Computed values

We ran RPBE on r2SCAN geometries on Cd on Ti's site in TiSi2 (Cmcm) (remark: not checked against measurements) and found that its solution energy of Cd relative to bulk Cd and bulk Ti is 5.00 eV.

We ran r²SCAN on Cl trapped at a vacancy of Hf in HfC (Fm-3m) (Cl next to 5 Hf and 5 C, host C displaced off the lattice sites, including the vacancy's formation, Cl taken from Cl2 gas, removed Hf referred to the pure element) (remark: not checked against measurements) and found that its heat of solution without zero-point correction is 6.98 eV and its dissolution energy including zero-point vibrational energy is 7.02 eV.